Simulation summary

Within r²SCAN, the neutral silver vacancy (site 3 of 3) in Ag₅Cu₄ [P3̄m1] (cell size N_atoms = 36) is found to have an average outward breathing displacement of the defect's nearest neighbours of -0.031 Å and a displacement d_max of the most displaced host atom of 0.068 Å. The (110) facet of Ca₃Mg₄Sc [P4/mmm] (13.4 Å thick film) was studied in r2SCAN+D3(BJ), where its vacuum work function equals 3.27 eV.